Computed values

- Nb (space group Im-3m, cubic), suspended 0.83 nm diameter [110]-oriented nanowire, 14 atoms in one repeat length: r2SCAN meta-GGA (remark: magnetic here, unlike the bulk, perhaps spuriously; functionals differ widely on its moments) highest atom-resolved magnetic moment 0.40 μB, minimum local magnetic moment (negative if antiparallel to the largest) -0.12 μB, net magnetic moment per 14-atom cell (sum of atomic moments) 1.36 μB
- NbAs (space group I41md), free-standing 0.43 nm diameter [110] nanowire, 4 atoms per repeat, as Nb2As2: PBEsol on rescaled r²SCAN geometries highest atom-resolved magnetic moment 1.05 μB, minimum local magnetic moment (negative if antiparallel to the largest) -0.70 μB, net magnetic moment per 4-atom cell (sum of atomic moments) 0.36 μB
- Co (space group Fm-3m), free-standing 0.2 nm thick (111) film, 1 atomic layer: DFT (PBEsol) highest atom-resolved magnetic moment 1.91 μB, net magnetic moment per 1-atom cell (sum of atomic moments) 1.91 μB
- SiTi (space group Pnma, orthorhombic), suspended 0.85 nm diameter [010]-oriented nanowire, modeled as a periodic Ti7Si7 cell of 14 atoms: PBEsol on rescaled r²SCAN geometries highest atom-resolved magnetic moment 1.23 μB, minimum local magnetic moment (negative if antiparallel to the largest) -0.02 μB, net magnetic moment per 14-atom cell (sum of atomic moments) 2.71 μB
- MoP (space group P-6m2, hexagonal), suspended 1.56 nm diameter [0001]-oriented nanowire, modeled as a periodic Mo21P21 cell of 42 atoms: RPBE on rescaled r²SCAN geometries (remark: functionals differ widely on its moments; its moments gain little, and may vanish with more k-points) highest atom-resolved magnetic moment 0.36 μB, minimum local magnetic moment (negative if antiparallel to the largest) -0.03 μB, net magnetic moment per 42-atom cell (sum of atomic moments) 0.80 μB
- RuAl (space group Pm-3m), free-standing 2.95 nm thick (110) film, 14 atomic layers: RPBE on rescaled r²SCAN geometries (remark: functionals differ widely on its moments) highest atom-resolved magnetic moment 0.00 μB
- Mo (space group Im-3m, cubic), freestanding (100) thin film (t = 1.1 nm), 7-layer slab: PBEsol on rescaled r²SCAN geometries (remark: functionals differ widely on its moments) highest atom-resolved magnetic moment 0.00 μB
- Ir (space group Fm-3m, cubic), suspended 0.84 nm diameter [100]-oriented nanowire, 15 atoms in one repeat length: RPBE on rescaled r²SCAN geometries (remark: the relaxation wasn't fully converged; functionals differ widely on its moments) highest atom-resolved magnetic moment 0.40 μB, minimum local magnetic moment (negative if antiparallel to the largest) -0.12 μB, net magnetic moment per 15-atom cell (sum of atomic moments) 1.65 μB